Computed values

HSE06 predicts that vanadium (V, which isn't a vacancy) on Si's site next to interstitial H in 4H-SiC in P63mc (4H polytype, charge -1, spin 1/2, on the hexagonal site of Si, about Cs symmetry, nucleus: Si with 4 C at 1.84 to 1.89 Å, 3.13 Å from the atom with the most spin, mean of 2 alike) (remark: a mean over unlike nuclei or directions; the isotropic part lacks core polarization) has a ²⁹Si Fermi contact term of -18.9 MHz and an A_dip(²⁹Si) (A∥ = A_iso + 2A_dip) of -1.29 MHz.
HSE06 predicts that Bi on Si's site in β-Si3N4 in P63/m (charge -2, spin 1/2, about Cs symmetry, nucleus: Si with 4 N at 1.67 to 1.78 Å, 3.46 Å from the atom with the most spin, mean of 2 alike) (remark: the isotropic part lacks core polarization) has a ²⁹Si Fermi contact term of 1.71 MHz and an A_dip(²⁹Si) (A∥ = A_iso + 2A_dip) of -1.19 MHz.
PBEsol on HSE06 geometries predicts that S on Si's site next to interstitial F in diamond cubic Si in Fd-3m (charge 0, spin 1/2, about Cs symmetry, nucleus: Si with 1 S at 2.31 Å and 3 Si at 2.33 to 2.36 Å, 3.96 Å from the atom with the most spin) (remark: probably depends on the cell's size; sensitive to the k-mesh; the isotropic part lacks core polarization) has a ²⁹Si Fermi contact term of -4.68 MHz and an A_dip(²⁹Si) (A∥ = A_iso + 2A_dip) of -4.62 MHz.
PBEsol on HSE06 geometries predicts that Cd on Si's site in alpha-quartz SiO2 in P3221 (charge +2, spin 2, about C2 symmetry, nucleus: Si with 4 O at 1.58 to 1.68 Å, 1.68 Å from the atom with the most spin, mean of 4 alike) (remark: a lower, rearranged state exists; the ground state is unsure; the isotropic part lacks core polarization) has a ²⁹Si Fermi contact term of 7.65 MHz and an A_dip(²⁹Si) (A∥ = A_iso + 2A_dip) of -0.16 MHz.